Relaxed structures from a DFT study of Al(CH3CH(CH2)CH3)3 adsorbed on Al-terminated RuAl(100) precovered with 11.2 F per nm²

They can include metastable forms and reference structures, such as a clean host or a free molecule. Learned potentials proposed many of the starting structures, and made any amorphous part.

A slab (Al72F18Ru54), relaxed in rev-vdW-DF2 with the first 72 atoms held:
144
Lattice="12.6974 0 0 0 12.6974 0 0 0 25" pbc="T T F"
Al 0 0 6
Al 4.233 0 6
Al 8.465 0 6
Al 2.116 2.116 6
Al 6.349 2.116 6
Al 10.581 2.116 6
Al 0 4.233 6
Al 4.233 4.233 6
Al 8.465 4.233 6
Al 2.116 6.349 6
Al 6.349 6.349 6
Al 10.581 6.349 6
Al 0 8.465 6
Al 4.233 8.465 6
Al 8.465 8.465 6
Al 2.116 10.581 6
Al 6.349 10.581 6
Al 10.581 10.581 6
Ru 2.116 0 7.496
Ru 6.349 0 7.496
Ru 10.581 0 7.496
Ru 0 2.116 7.496
Ru 4.233 2.116 7.496
Ru 8.465 2.116 7.496
Ru 2.116 4.233 7.496
Ru 6.349 4.233 7.496
Ru 10.581 4.233 7.496
Ru 0 6.349 7.496
Ru 4.233 6.349 7.496
Ru 8.465 6.349 7.496
Ru 2.116 8.465 7.496
Ru 6.349 8.465 7.496
Ru 10.581 8.465 7.496
Ru 0 10.581 7.496
Ru 4.233 10.581 7.496
Ru 8.465 10.581 7.496
Al 0 0 8.993
Al 4.233 0 8.993
Al 8.465 0 8.993
Al 2.116 2.116 8.993
Al 6.349 2.116 8.993
Al 10.581 2.116 8.993
Al 0 4.233 8.993
Al 4.233 4.233 8.993
Al 8.465 4.233 8.993
Al 2.116 6.349 8.993
Al 6.349 6.349 8.993
Al 10.581 6.349 8.993
Al 0 8.465 8.993
Al 4.233 8.465 8.993
Al 8.465 8.465 8.993
Al 2.116 10.581 8.993
Al 6.349 10.581 8.993
Al 10.581 10.581 8.993
Ru 2.116 0 10.489
Ru 6.349 0 10.489
Ru 10.581 0 10.489
Ru 0 2.116 10.489
Ru 4.233 2.116 10.489
Ru 8.465 2.116 10.489
Ru 2.116 4.233 10.489
Ru 6.349 4.233 10.489
Ru 10.581 4.233 10.489
Ru 0 6.349 10.489
Ru 4.233 6.349 10.489
Ru 8.465 6.349 10.489
Ru 2.116 8.465 10.489
Ru 6.349 8.465 10.489
Ru 10.581 8.465 10.489
Ru 0 10.581 10.489
Ru 4.233 10.581 10.489
Ru 8.465 10.581 10.489
Al 10.599 2.099 11.912
Al 0.018 4.215 11.912
Al 2.134 6.331 11.912
Al 4.25 8.447 11.912
Al 6.366 10.564 11.912
Al 8.482 12.68 11.912
Al 4.226 0.006 11.978
Al 12.686 0.012 12.02
Al 2.105 2.128 12.02
Al 6.342 2.123 11.978
Al 4.221 4.244 12.02
Al 8.459 4.239 11.978
Al 6.337 6.36 12.02
Al 10.575 6.355 11.978
Al 8.453 8.476 12.02
Al 12.691 8.471 11.978
Al 2.11 10.588 11.978
Al 10.569 10.593 12.02
Ru 8.541 2.04 13.429
Ru 10.657 4.157 13.429
Ru 0.076 6.273 13.429
Ru 2.192 8.389 13.429
Ru 4.308 10.505 13.429
Ru 6.425 12.621 13.429
Ru 10.502 0.079 13.529
Ru 4.236 2.112 13.524
Ru 12.618 2.196 13.529
Ru 6.353 4.229 13.524
Ru 2.037 4.312 13.529
Ru 8.469 6.345 13.525
Ru 4.153 6.428 13.529
Ru 6.269 8.544 13.529
Ru 10.585 8.461 13.525
Ru 0.004 10.577 13.525
Ru 8.386 10.66 13.529
Ru 2.12 12.693 13.525
Al 6.366 2.099 14.822
Al 8.482 4.215 14.822
Al 10.599 6.331 14.822
Al 0.018 8.448 14.822
Al 2.134 10.564 14.822
Al 4.25 12.68 14.822
Al 2.12 2.113 14.94
Al 4.236 4.229 14.94
Al 6.352 6.345 14.94
Al 8.469 8.461 14.94
Al 10.585 10.578 14.94
Al 0.004 12.694 14.94
Al 8.316 0.15 15.364
Al 10.432 2.266 15.364
Al 12.548 4.382 15.364
Al 1.967 6.498 15.364
Al 4.083 8.614 15.364
Al 6.199 10.731 15.364
F 7.091 1.373 16.296
F 9.208 3.49 16.296
F 11.325 5.607 16.296
F 0.743 7.722 16.296
F 2.858 9.838 16.296
F 4.975 11.954 16.296
F 9.666 0.916 16.376
F 11.782 3.032 16.376
F 1.2 5.15 16.377
F 3.315 7.266 16.377
F 5.432 9.381 16.376
F 7.549 11.497 16.376
F 12.593 0.105 16.605
F 2.012 2.222 16.605
F 4.127 4.339 16.604
F 6.243 6.454 16.605
F 8.36 8.569 16.605
F 10.477 10.685 16.605

A slab (Al72F18Ru54), relaxed in rev-vdW-DF2 with the first 72 atoms held:
144
Lattice="12.6974 0 0 0 12.6974 0 0 0 25" pbc="T T F"
Al 0 0 6
Al 4.233 0 6
Al 8.465 0 6
Al 2.116 2.116 6
Al 6.349 2.116 6
Al 10.581 2.116 6
Al 0 4.233 6
Al 4.233 4.233 6
Al 8.465 4.233 6
Al 2.116 6.349 6
Al 6.349 6.349 6
Al 10.581 6.349 6
Al 0 8.465 6
Al 4.233 8.465 6
Al 8.465 8.465 6
Al 2.116 10.581 6
Al 6.349 10.581 6
Al 10.581 10.581 6
Ru 2.116 0 7.496
Ru 6.349 0 7.496
Ru 10.581 0 7.496
Ru 0 2.116 7.496
Ru 4.233 2.116 7.496
Ru 8.465 2.116 7.496
Ru 2.116 4.233 7.496
Ru 6.349 4.233 7.496
Ru 10.581 4.233 7.496
Ru 0 6.349 7.496
Ru 4.233 6.349 7.496
Ru 8.465 6.349 7.496
Ru 2.116 8.465 7.496
Ru 6.349 8.465 7.496
Ru 10.581 8.465 7.496
Ru 0 10.581 7.496
Ru 4.233 10.581 7.496
Ru 8.465 10.581 7.496
Al 0 0 8.993
Al 4.233 0 8.993
Al 8.465 0 8.993
Al 2.116 2.116 8.993
Al 6.349 2.116 8.993
Al 10.581 2.116 8.993
Al 0 4.233 8.993
Al 4.233 4.233 8.993
Al 8.465 4.233 8.993
Al 2.116 6.349 8.993
Al 6.349 6.349 8.993
Al 10.581 6.349 8.993
Al 0 8.465 8.993
Al 4.233 8.465 8.993
Al 8.465 8.465 8.993
Al 2.116 10.581 8.993
Al 6.349 10.581 8.993
Al 10.581 10.581 8.993
Ru 2.116 0 10.489
Ru 6.349 0 10.489
Ru 10.581 0 10.489
Ru 0 2.116 10.489
Ru 4.233 2.116 10.489
Ru 8.465 2.116 10.489
Ru 2.116 4.233 10.489
Ru 6.349 4.233 10.489
Ru 10.581 4.233 10.489
Ru 0 6.349 10.489
Ru 4.233 6.349 10.489
Ru 8.465 6.349 10.489
Ru 2.116 8.465 10.489
Ru 6.349 8.465 10.489
Ru 10.581 8.465 10.489
Ru 0 10.581 10.489
Ru 4.233 10.581 10.489
Ru 8.465 10.581 10.489
Al 6.335 10.595 11.835
Al 10.61 2.178 11.889
Al 2.054 6.32 11.889
Al 4.254 8.432 11.865
Al 8.497 12.676 11.865
Al 2.115 2.118 12.032
Al 6.361 2.111 11.985
Al 0.04 4.192 11.985
Al 4.254 4.226 11.984
Al 8.457 4.228 11.997
Al 6.304 6.372 12.021
Al 10.557 6.372 11.991
Al 0.005 8.473 11.997
Al 8.458 8.472 11.985
Al 2.121 10.569 11.985
Al 10.558 10.626 12.021
Al 0.007 12.675 11.984
Al 4.246 12.683 12.003
Ru 10.517 0.25 13.527
Ru 8.592 1.964 13.462
Ru 4.273 2.106 13.535
Ru 12.622 2.067 13.528
Ru 10.638 4.231 13.468
Ru 2.165 4.308 13.529
Ru 0.001 6.292 13.468
Ru 3.983 6.413 13.527
Ru 8.422 6.378 13.525
Ru 2.268 8.337 13.461
Ru 10.552 8.508 13.526
Ru 6.276 8.674 13.513
Ru 4.359 10.422 13.467
Ru 8.255 10.653 13.513
Ru 6.508 12.571 13.467
Ru 2.126 12.657 13.536
Ru 6.348 4.229 13.553
Ru 0.003 10.582 13.553
Al 6.439 2.04 14.842
Al 8.46 4.253 14.821
Al 6.261 6.415 14.804
Al 12.677 8.47 14.821
Al 2.193 10.491 14.841
Al 10.515 10.669 14.804
Al 4.245 12.685 14.794
Al 2.132 2.101 14.917
Al 10.559 6.371 14.923
Al 4.285 4.192 15.008
Al 8.463 8.467 14.957
Al 0.041 12.645 15.008
Al 0.044 4.188 15.089
Al 10.444 2.466 15.435
Al 1.767 6.485 15.435
Al 6.122 10.808 15.497
Al 4.245 8.345 15.708
Al 8.583 12.686 15.708
F 7.239 1.316 16.3
F 9.152 3.608 16.335
F 5.57 7.076 16.318
F 0.625 7.778 16.335
F 2.918 9.689 16.298
F 9.853 11.361 16.317
F 4.887 12.042 16.334
F 11.798 3.223 16.39
F 1.009 5.131 16.39
F 9.784 1.153 16.524
F 3.08 7.146 16.524
F 2.038 2.193 16.59
F 10.673 6.258 16.596
F 8.274 8.657 16.614
F 5.411 9.523 16.559
F 7.406 11.52 16.56
F 4.338 4.329 16.677
F 12.6 12.592 16.677

A slab (Al72F18Ru54), relaxed in rev-vdW-DF2 with the first 72 atoms held:
144
Lattice="12.6974 0 0 0 12.6974 0 0 0 25" pbc="T T F"
Al 0 0 6
Al 4.233 0 6
Al 8.465 0 6
Al 2.116 2.116 6
Al 6.349 2.116 6
Al 10.581 2.116 6
Al 0 4.233 6
Al 4.233 4.233 6
Al 8.465 4.233 6
Al 2.116 6.349 6
Al 6.349 6.349 6
Al 10.581 6.349 6
Al 0 8.465 6
Al 4.233 8.465 6
Al 8.465 8.465 6
Al 2.116 10.581 6
Al 6.349 10.581 6
Al 10.581 10.581 6
Ru 2.116 0 7.496
Ru 6.349 0 7.496
Ru 10.581 0 7.496
Ru 0 2.116 7.496
Ru 4.233 2.116 7.496
Ru 8.465 2.116 7.496
Ru 2.116 4.233 7.496
Ru 6.349 4.233 7.496
Ru 10.581 4.233 7.496
Ru 0 6.349 7.496
Ru 4.233 6.349 7.496
Ru 8.465 6.349 7.496
Ru 2.116 8.465 7.496
Ru 6.349 8.465 7.496
Ru 10.581 8.465 7.496
Ru 0 10.581 7.496
Ru 4.233 10.581 7.496
Ru 8.465 10.581 7.496
Al 0 0 8.993
Al 4.233 0 8.993
Al 8.465 0 8.993
Al 2.116 2.116 8.993
Al 6.349 2.116 8.993
Al 10.581 2.116 8.993
Al 0 4.233 8.993
Al 4.233 4.233 8.993
Al 8.465 4.233 8.993
Al 2.116 6.349 8.993
Al 6.349 6.349 8.993
Al 10.581 6.349 8.993
Al 0 8.465 8.993
Al 4.233 8.465 8.993
Al 8.465 8.465 8.993
Al 2.116 10.581 8.993
Al 6.349 10.581 8.993
Al 10.581 10.581 8.993
Ru 2.116 0 10.489
Ru 6.349 0 10.489
Ru 10.581 0 10.489
Ru 0 2.116 10.489
Ru 4.233 2.116 10.489
Ru 8.465 2.116 10.489
Ru 2.116 4.233 10.489
Ru 6.349 4.233 10.489
Ru 10.581 4.233 10.489
Ru 0 6.349 10.489
Ru 4.233 6.349 10.489
Ru 8.465 6.349 10.489
Ru 2.116 8.465 10.489
Ru 6.349 8.465 10.489
Ru 10.581 8.465 10.489
Ru 0 10.581 10.489
Ru 4.233 10.581 10.489
Ru 8.465 10.581 10.489
Al 8.495 0.023 11.882
Al 10.61 2.136 11.943
Al 2.096 6.32 11.943
Al 4.209 8.435 11.882
Al 6.372 10.558 11.855
Al 2.113 2.12 12.02
Al 6.347 2.1 11.99
Al 0.032 4.201 11.967
Al 4.246 4.23 12.007
Al 8.466 4.245 11.982
Al 6.327 6.357 12.01
Al 10.557 6.373 11.978
Al 8.427 8.503 12.008
Al 12.685 8.464 11.982
Al 2.133 10.583 11.99
Al 10.573 10.603 12.01
Al 0.003 12.683 12.007
Al 4.24 12.69 11.98
Ru 8.543 2.056 13.437
Ru 2.177 8.387 13.437
Ru 10.513 0.087 13.534
Ru 4.248 2.081 13.539
Ru 12.64 2.098 13.517
Ru 6.363 4.228 13.521
Ru 10.64 4.237 13.459
Ru 2.134 4.29 13.517
Ru 12.692 6.29 13.459
Ru 4.146 6.417 13.534
Ru 8.44 6.385 13.515
Ru 10.545 8.49 13.515
Ru 6.162 8.56 13.507
Ru 4.39 10.462 13.454
Ru 0.004 10.567 13.521
Ru 8.369 10.768 13.507
Ru 6.468 12.539 13.454
Ru 2.152 12.682 13.539
Al 6.37 2.096 14.809
Al 8.477 4.25 14.833
Al 8.398 8.532 14.826
Al 12.68 8.453 14.833
Al 2.137 10.56 14.809
Al 4.316 12.614 14.849
Al 2.132 2.101 14.946
Al 6.339 6.348 14.935
Al 10.549 6.381 14.934
Al 10.582 10.591 14.935
Al 4.268 4.213 14.962
Al 0.02 12.662 14.961
Al 0.036 4.196 15.104
Al 8.373 0.257 15.408
Al 10.467 2.38 15.358
Al 1.852 6.463 15.358
Al 3.975 8.557 15.408
Al 6.423 10.507 15.716
F 7.114 1.462 16.305
F 9.19 3.535 16.306
F 0.697 7.74 16.305
F 7.709 9.221 16.328
F 2.771 9.816 16.305
F 5.106 11.824 16.295
F 9.743 1.011 16.387
F 11.788 3.188 16.355
F 1.044 5.142 16.355
F 3.221 7.187 16.387
F 5.241 9.291 16.494
F 7.639 11.688 16.494
F 2.038 2.195 16.613
F 4.235 4.307 16.63
F 10.629 6.301 16.61
F 6.338 6.547 16.6
F 10.383 10.592 16.599
F 12.623 12.694 16.63

A slab (Al72F18Ru54), relaxed in rev-vdW-DF2 with the first 72 atoms held:
144
Lattice="12.6974 0 0 0 12.6974 0 0 0 25" pbc="T T F"
Al 0 0 6
Al 4.233 0 6
Al 8.465 0 6
Al 2.116 2.116 6
Al 6.349 2.116 6
Al 10.581 2.116 6
Al 0 4.233 6
Al 4.233 4.233 6
Al 8.465 4.233 6
Al 2.116 6.349 6
Al 6.349 6.349 6
Al 10.581 6.349 6
Al 0 8.465 6
Al 4.233 8.465 6
Al 8.465 8.465 6
Al 2.116 10.581 6
Al 6.349 10.581 6
Al 10.581 10.581 6
Ru 2.116 0 7.496
Ru 6.349 0 7.496
Ru 10.581 0 7.496
Ru 0 2.116 7.496
Ru 4.233 2.116 7.496
Ru 8.465 2.116 7.496
Ru 2.116 4.233 7.496
Ru 6.349 4.233 7.496
Ru 10.581 4.233 7.496
Ru 0 6.349 7.496
Ru 4.233 6.349 7.496
Ru 8.465 6.349 7.496
Ru 2.116 8.465 7.496
Ru 6.349 8.465 7.496
Ru 10.581 8.465 7.496
Ru 0 10.581 7.496
Ru 4.233 10.581 7.496
Ru 8.465 10.581 7.496
Al 0 0 8.993
Al 4.233 0 8.993
Al 8.465 0 8.993
Al 2.116 2.116 8.993
Al 6.349 2.116 8.993
Al 10.581 2.116 8.993
Al 0 4.233 8.993
Al 4.233 4.233 8.993
Al 8.465 4.233 8.993
Al 2.116 6.349 8.993
Al 6.349 6.349 8.993
Al 10.581 6.349 8.993
Al 0 8.465 8.993
Al 4.233 8.465 8.993
Al 8.465 8.465 8.993
Al 2.116 10.581 8.993
Al 6.349 10.581 8.993
Al 10.581 10.581 8.993
Ru 2.116 0 10.489
Ru 6.349 0 10.489
Ru 10.581 0 10.489
Ru 0 2.116 10.489
Ru 4.233 2.116 10.489
Ru 8.465 2.116 10.489
Ru 2.116 4.233 10.489
Ru 6.349 4.233 10.489
Ru 10.581 4.233 10.489
Ru 0 6.349 10.489
Ru 4.233 6.349 10.489
Ru 8.465 6.349 10.489
Ru 2.116 8.465 10.489
Ru 6.349 8.465 10.489
Ru 10.581 8.465 10.489
Ru 0 10.581 10.489
Ru 4.233 10.581 10.489
Ru 8.465 10.581 10.489
Al 6.347 10.583 11.828
Al 10.613 2.185 11.895
Al 2.048 6.317 11.895
Al 4.236 8.432 11.854
Al 8.498 12.693 11.854
Al 2.118 2.114 12.034
Al 6.359 2.1 11.99
Al 0.042 4.191 11.988
Al 4.255 4.215 11.987
Al 8.461 4.234 11.998
Al 6.302 6.367 12.015
Al 10.547 6.382 11.993
Al -0.001 8.468 11.998
Al 8.444 8.486 11.99
Al 2.132 10.57 11.99
Al 10.562 10.628 12.015
Al 0.017 12.674 11.988
Al 4.25 12.679 12
Ru 10.524 0.253 13.528
Ru 8.594 1.975 13.459
Ru 4.274 2.081 13.549
Ru 12.628 2.061 13.531
Ru 6.351 4.224 13.543
Ru 10.64 4.248 13.475
Ru 2.171 4.302 13.531
Ru 12.682 6.29 13.474
Ru 3.98 6.405 13.528
Ru 8.41 6.392 13.54
Ru 2.258 8.337 13.459
Ru 10.538 8.52 13.539
Ru 6.207 8.648 13.494
Ru 4.39 10.416 13.472
Ru 0.009 10.579 13.543
Ru 8.282 10.723 13.494
Ru 6.513 12.539 13.471
Ru 2.151 12.656 13.549
Al 6.437 2.042 14.83
Al 8.459 4.255 14.819
Al 6.245 6.401 14.803
Al 12.675 8.471 14.819
Al 2.189 10.494 14.831
Al 10.53 10.685 14.804
Al 4.306 12.624 14.824
Al 2.139 2.093 14.932
Al 10.537 6.392 14.94
Al 8.404 8.526 14.853
Al 4.292 4.178 15.006
Al 0.055 12.638 15.006
Al 0.052 4.181 15.083
Al 10.456 2.478 15.425
Al 1.756 6.474 15.424
Al 8.609 0.036 15.714
Al 4.196 8.322 15.714
Al 6.362 10.568 15.726
F 7.258 1.392 16.29
F 9.161 3.622 16.333
F 5.564 7.054 16.319
F 0.611 7.769 16.332
F 7.73 9.2 16.35
F 2.838 9.672 16.291
F 9.878 11.365 16.321
F 5.003 11.929 16.309
F 11.803 3.231 16.392
F 1.002 5.128 16.391
F 9.81 1.173 16.539
F 3.057 7.123 16.54
F 2.039 2.195 16.603
F 10.549 6.382 16.623
F 4.355 4.316 16.675
F 5.262 9.472 16.681
F 7.46 11.668 16.681
F 12.615 12.574 16.675

A slab (Al73C12F18H27Ru54), relaxed in rev-vdW-DF2 with the first 72 atoms held:
184
Lattice="12.6974 0 0 0 12.6974 0 0 0 30" pbc="T T F"
Al 0 0 6
Al 4.233 0 6
Al 8.465 0 6
Al 2.116 2.116 6
Al 6.349 2.116 6
Al 10.581 2.116 6
Al 0 4.233 6
Al 4.233 4.233 6
Al 8.465 4.233 6
Al 2.116 6.349 6
Al 6.349 6.349 6
Al 10.581 6.349 6
Al 0 8.465 6
Al 4.233 8.465 6
Al 8.465 8.465 6
Al 2.116 10.581 6
Al 6.349 10.581 6
Al 10.581 10.581 6
Ru 2.116 0 7.496
Ru 6.349 0 7.496
Ru 10.581 0 7.496
Ru 0 2.116 7.496
Ru 4.233 2.116 7.496
Ru 8.465 2.116 7.496
Ru 2.116 4.233 7.496
Ru 6.349 4.233 7.496
Ru 10.581 4.233 7.496
Ru 0 6.349 7.496
Ru 4.233 6.349 7.496
Ru 8.465 6.349 7.496
Ru 2.116 8.465 7.496
Ru 6.349 8.465 7.496
Ru 10.581 8.465 7.496
Ru 0 10.581 7.496
Ru 4.233 10.581 7.496
Ru 8.465 10.581 7.496
Al 0 0 8.993
Al 4.233 0 8.993
Al 8.465 0 8.993
Al 2.116 2.116 8.993
Al 6.349 2.116 8.993
Al 10.581 2.116 8.993
Al 0 4.233 8.993
Al 4.233 4.233 8.993
Al 8.465 4.233 8.993
Al 2.116 6.349 8.993
Al 6.349 6.349 8.993
Al 10.581 6.349 8.993
Al 0 8.465 8.993
Al 4.233 8.465 8.993
Al 8.465 8.465 8.993
Al 2.116 10.581 8.993
Al 6.349 10.581 8.993
Al 10.581 10.581 8.993
Ru 2.116 0 10.489
Ru 6.349 0 10.489
Ru 10.581 0 10.489
Ru 0 2.116 10.489
Ru 4.233 2.116 10.489
Ru 8.465 2.116 10.489
Ru 2.116 4.233 10.489
Ru 6.349 4.233 10.489
Ru 10.581 4.233 10.489
Ru 0 6.349 10.489
Ru 4.233 6.349 10.489
Ru 8.465 6.349 10.489
Ru 2.116 8.465 10.489
Ru 6.349 8.465 10.489
Ru 10.581 8.465 10.489
Ru 0 10.581 10.489
Ru 4.233 10.581 10.489
Ru 8.465 10.581 10.489
Al 8.5 12.68 11.85
Al 6.309 2.129 11.913
Al 6.335 10.602 11.939
Al 4.26 0.019 12.002
Al 12.693 0.02 11.99
Al 2.131 2.131 12.036
Al 10.579 2.108 11.99
Al 4.18 4.235 11.969
Al 8.464 4.221 11.984
Al 12.676 4.213 11.989
Al 10.596 6.314 11.992
Al 2.126 6.35 11.979
Al 6.365 6.384 11.984
Al 0.005 8.45 11.983
Al 4.247 8.449 11.958
Al 8.474 8.48 11.992
Al 10.557 10.535 11.974
Al 2.118 10.601 11.967
Ru 8.331 1.972 13.442
Ru 6.272 4.231 13.431
Ru 4.257 10.541 13.448
Ru 12.681 10.583 13.45
Ru 2.129 0.006 13.514
Ru 6.571 0.033 13.496
Ru 12.684 2.101 13.545
Ru 2.088 4.283 13.524
Ru 0.061 6.329 13.514
Ru 4.244 6.358 13.477
Ru 8.469 6.355 13.509
Ru 10.602 8.439 13.48
Ru 2.138 8.469 13.456
Ru 6.367 8.554 13.494
Ru 8.364 10.701 13.519
Ru 10.489 12.602 13.456
Ru 4.316 2.152 13.55
Ru 10.552 4.188 13.556
Al 4.264 0.015 14.802
Al 10.506 2.033 14.832
Al 8.427 4.224 14.8
Al 12.661 4.192 14.937
Al 10.578 6.329 14.903
Al 6.375 6.381 14.896
Al 8.487 8.474 14.909
Al 2.124 10.6 14.889
Al 12.695 12.689 14.91
Al 0.034 8.471 15.034
Al 2.138 2.083 15.054
Al 4.152 4.298 15.084
Al 4.318 8.522 15.061
Al 10.661 10.45 15.071
Al 6.383 2.44 15.35
Al 2.28 6.562 15.29
Al 6.097 10.73 15.335
Al 8.529 12.633 15.662
F 9.7 1.277 16.311
F 7.674 3.587 16.283
F 3.055 5.2 16.318
F 0.873 7.342 16.281
F 3.392 7.685 16.343
F 5.373 9.402 16.348
F 11.746 9.466 16.251
F 9.845 11.448 16.347
F 4.931 11.989 16.293
F 7.14 1.118 16.356
F 5.112 3.355 16.375
F 7.403 11.349 16.435
F 2.074 10.283 16.545
F 6.208 6.282 16.57
F 8.629 8.644 16.58
F 12.481 12.579 16.578
F 12.58 4.417 16.726
F 10.757 6.302 16.704
C 2.087 2.243 17.064
H 1.077 1.883 17.325
H 2.084 3.326 17.264
H 4.062 1.349 17.39
H 9.873 3.478 17.403
H 2.293 12.233 17.683
C 3.133 1.548 17.962
H 11.583 1.603 18.145
Al 11.512 5.235 18.051
C 10.074 3.944 18.388
C 2.618 0.208 18.487
H 11.169 8.391 18.487
H 9.146 4.503 18.618
H 0.19 8.853 18.609
H 0.96 6.449 18.707
H 3.95 3.419 18.767
H 1.747 0.371 19.144
C 3.532 2.466 19.124
H 3.395 12.385 19.067
C 11.552 2.027 19.159
C 11.994 8.584 19.193
H 9.418 2.109 19.312
H 12.439 2.674 19.287
C 0.051 6.159 19.263
C 10.266 2.813 19.418
H 2.65 2.693 19.745
H 4.284 1.982 19.767
H 11.709 9.462 19.793
H 11.661 1.187 19.863
H 0.38 5.363 19.961
C 12.245 7.368 20.083
H 10.149 6.769 20.23
H 0.344 7.641 20.801
C 10.246 3.339 20.854
C 10.991 7.038 20.893
H 11.117 3.985 21.046
H 9.339 3.927 21.059
H 10.668 7.905 21.489
H 10.285 2.509 21.575
H 11.156 6.196 21.582

A slab (Al73C12F18H27Ru54), relaxed in rev-vdW-DF2 with the first 72 atoms held:
184
Lattice="12.6974 0 0 0 12.6974 0 0 0 30" pbc="T T F"
Al 0 0 6
Al 4.233 0 6
Al 8.465 0 6
Al 2.116 2.116 6
Al 6.349 2.116 6
Al 10.581 2.116 6
Al 0 4.233 6
Al 4.233 4.233 6
Al 8.465 4.233 6
Al 2.116 6.349 6
Al 6.349 6.349 6
Al 10.581 6.349 6
Al 0 8.465 6
Al 4.233 8.465 6
Al 8.465 8.465 6
Al 2.116 10.581 6
Al 6.349 10.581 6
Al 10.581 10.581 6
Ru 2.116 0 7.496
Ru 6.349 0 7.496
Ru 10.581 0 7.496
Ru 0 2.116 7.496
Ru 4.233 2.116 7.496
Ru 8.465 2.116 7.496
Ru 2.116 4.233 7.496
Ru 6.349 4.233 7.496
Ru 10.581 4.233 7.496
Ru 0 6.349 7.496
Ru 4.233 6.349 7.496
Ru 8.465 6.349 7.496
Ru 2.116 8.465 7.496
Ru 6.349 8.465 7.496
Ru 10.581 8.465 7.496
Ru 0 10.581 7.496
Ru 4.233 10.581 7.496
Ru 8.465 10.581 7.496
Al 0 0 8.993
Al 4.233 0 8.993
Al 8.465 0 8.993
Al 2.116 2.116 8.993
Al 6.349 2.116 8.993
Al 10.581 2.116 8.993
Al 0 4.233 8.993
Al 4.233 4.233 8.993
Al 8.465 4.233 8.993
Al 2.116 6.349 8.993
Al 6.349 6.349 8.993
Al 10.581 6.349 8.993
Al 0 8.465 8.993
Al 4.233 8.465 8.993
Al 8.465 8.465 8.993
Al 2.116 10.581 8.993
Al 6.349 10.581 8.993
Al 10.581 10.581 8.993
Ru 2.116 0 10.489
Ru 6.349 0 10.489
Ru 10.581 0 10.489
Ru 0 2.116 10.489
Ru 4.233 2.116 10.489
Ru 8.465 2.116 10.489
Ru 2.116 4.233 10.489
Ru 6.349 4.233 10.489
Ru 10.581 4.233 10.489
Ru 0 6.349 10.489
Ru 4.233 6.349 10.489
Ru 8.465 6.349 10.489
Ru 2.116 8.465 10.489
Ru 6.349 8.465 10.489
Ru 10.581 8.465 10.489
Ru 0 10.581 10.489
Ru 4.233 10.581 10.489
Ru 8.465 10.581 10.489
Al 0.036 0.014 11.894
Al 10.567 10.547 11.854
Al 8.478 0.02 11.965
Al 2.129 2.119 11.957
Al 6.336 2.131 11.983
Al 10.588 2.098 11.993
Al 4.221 4.238 11.996
Al 12.639 4.224 11.973
Al 8.432 4.255 12.01
Al 2.118 6.35 11.964
Al 6.358 6.343 11.997
Al 10.569 6.338 12.003
Al 8.474 8.441 11.98
Al 0.034 8.478 11.963
Al 4.252 8.474 11.976
Al 2.092 10.585 12.001
Al 6.365 10.591 11.998
Al 4.239 12.686 11.999
Ru 8.439 2.14 13.431
Ru 2.039 4.229 13.448
Ru 8.567 10.604 13.423
Ru 10.71 12.549 13.435
Ru 2.043 0.014 13.492
Ru 6.423 0.018 13.542
Ru 0.044 2.071 13.462
Ru 4.209 2.103 13.459
Ru 0.014 6.351 13.469
Ru 4.214 6.363 13.468
Ru 8.472 6.352 13.531
Ru 2.115 8.456 13.476
Ru 6.374 8.486 13.524
Ru 10.689 8.56 13.469
Ru 4.234 10.582 13.493
Ru 12.508 10.685 13.524
Ru 6.264 4.233 13.605
Ru 10.542 4.165 13.564
Al 8.522 8.473 14.836
Al 10.545 2.031 14.946
Al 12.646 4.222 14.933
Al 10.594 6.341 14.883
Al 6.345 6.381 14.911
Al 4.245 8.506 14.937
Al 2.111 10.569 14.884
Al 6.374 10.593 14.932
Al 4.255 12.653 14.912
Al 6.291 2.112 14.967
Al 4.02 4.247 15.049
Al 8.585 12.651 14.974
Al 2.172 2.122 15.075
Al 8.444 4.295 15.105
Al 2.115 6.361 15.065
Al 0.135 8.364 15.112
Al 0.005 0.208 15.396
Al 10.636 10.36 15.689
F 9.096 1.371 16.027
F 1.363 1.038 16.34
F 11.59 1.425 16.299
F 3.273 2.994 16.257
F 3.226 5.511 16.25
F 1.115 7.299 16.304
F 9.306 9.113 16.333
F 9.384 11.577 16.277
F 11.85 9.154 16.423
F 11.889 11.616 16.386
F 1.783 10.579 16.534
F 4.099 0.078 16.574
F 6.318 2.181 16.649
F 0.225 4.132 16.595
F 10.693 6.56 16.553
F 4.129 8.315 16.603
F 6.64 10.6 16.594
F 6.293 6.376 16.71
C 8.482 4.432 17.153
H 10.324 3.287 17.289
H 8.635 5.524 17.267
H 7.46 4.102 17.443
C 9.549 3.668 17.983
H 8.269 1.875 18.126
H 8.216 7.897 18.251
H 5.325 3.804 18.404
H 5.899 9.33 18.413
H 4.293 5.229 18.499
H 10.761 5.43 18.482
Al 6.657 5.959 18.468
C 8.948 2.477 18.739
C 10.301 4.565 18.974
C 5.183 4.753 18.956
H 9.746 1.825 19.123
C 7.804 7.394 19.149
H 5.06 8.01 19.259
H 8.177 10.17 19.28
C 5.747 8.865 19.397
H 11.096 3.987 19.468
H 8.377 2.846 19.605
H 8.683 6.994 19.68
H 9.616 4.925 19.759
C 7.081 8.445 20.018
H 5.217 9.593 20.029
C 7.977 9.668 20.241
C 4.891 4.449 20.436
H 4.029 3.756 20.465
H 6.324 2.809 20.591
H 3.651 6.227 20.728
H 8.942 9.382 20.687
H 7.494 10.4 20.907
H 6.879 7.989 21.005
C 6.067 3.744 21.11
H 6.964 4.391 21.112
C 4.493 5.707 21.209
H 5.335 6.417 21.272
H 5.84 3.499 22.159
H 4.196 5.46 22.239
